When HfCl4 adsorbed on bare α-Al2O3(0001) (coverage 0.73 per nm², intact) is calculated with r²SCAN+rVV10 (remark: at best metastable, as a reacted form is lower in r2SCAN+rVV10), the shortest bond from adsorbate Cl to surface Al is 2.25 angstrom, the shortest bond from adsorbate Hf to surface O is 2.07 angstrom and the largest Δd(Hf-Cl) on adsorption is 0.322 angstrom.

We ran vdW-DF2 on Cl2 on clean NiAl(110) (coverage 1.08 per nm², reacted: split into 2 × Cl (on Al and Ni), 1 Cl-Cl bond opened) and found that its shortest bond from adsorbate Cl to surface Al is 2.20 angstrom.

We ran rev-vdW-DF2 on atomic Cl adsorbed on Al-terminated θ-CuAl2(001) precovered with 4.1 CH3 per nm² (surface cell area 1.46 nm²) (remark: the surface itself rearranges) and found that its shortest Cl–Al bond length between adsorbate and surface is 2.37 angstrom.

We ran r²SCAN+rVV10 on Cl2 on an otherwise clean Al(111) surface (coverage 0.91 per nm², reacted: split into 2 × Cl (on Al), 1 Cl-Cl bond opened) and found that its shortest bond from adsorbate Cl to surface Al is 2.18 angstrom.